Al2TeSe (space group R3m) by PBE+D3(BJ) → bulk modulus B 28 GPa
GeSb2S4 (space group R-3m), (0001) biaxial strain, ε = -0.5% by r2SCAN+rVV10 → computed Eg 0.0 eV
ReWS2Te2 (space group P-6m2) by r2SCAN+D3(BJ)-ATM+SOC (remark: doubtful: it includes the strain energy of another functional's geometry) → formation enthalpy -0.2 eV per atom
ZnCuMg (space group Imma), (001) biaxial strain, ε = -0.8% by DFT (PBEsol) → a 4.954 Å, unit-cell parameter b 4.999 Å, lattice parameter c 7.066 Å, crystallographic density Dx 5.816 g/cm^3, mean NN distance 2.628 Å, minimum first-shell distance around Mg 2.914 Å
Al3As2Sb (space group I-4m2), -0.75% uniaxial strain along [001] by AM05 (remark: doubtful) → CBM effective mass 0.34 m_e
In3Sb (space group Pmm2), (100) biaxial strain, ε = -1.2% by DFT (r2SCAN) (remark: doubtful) → D(E) averaged from about 0.2 eV below to about 0.2 eV above EF 0.391 states/eV per atom, ⟨vF⟩ 7.857 10⁵ m/s, E(ε) − E(0) 1.890 meV/atom
WPO5 (space group Pnma), under biaxial strain of +1% in the (001) plane, other dimensions fixed by PET-OMAD-S (machine-learned potential) → E(ε) − E(0) 3.143 meV/atom, ⟨σ∥⟩ (tension positive) 3.456 GPa
CoRu6Mo3 (space group P3m1) by PET-OMat-S (machine-learned potential) → formation enthalpy 0.1 eV per atom
SiO2 (space group Ima2), +1.6% biaxial strain in the (001) plane, other dimensions held by GLLB-SC (remark: doubtful) → orientationally averaged effective hole mass (harmonic average) 7.526 m_e
Zn2MgO3 (space group P6_3mc), +1.6% [1-100] uniaxial strain by DFT (PBEsol) → a 3.290 Å, lattice parameter c 15.42 Å, crystallographic density Dx 4.719 g/cm^3, mean NN distance 1.977 Å, minimum first-shell distance around Zn 1.979 Å, first-shell Zn bond distance (max.) 1.989 Å
ZnCdMgO3 (space group Cm) by MACE-MPA-0 (machine-learned potential) → frequency of the lowest Γ-point optical mode (negative values denote imaginary frequencies) 83.75 cm-1
Zr10Al7 (space group P-31m) by DFT (PBEsol) → D(E) averaged from about 0.4 eV below to about 0.4 eV above EF 0.982 states/eV per atom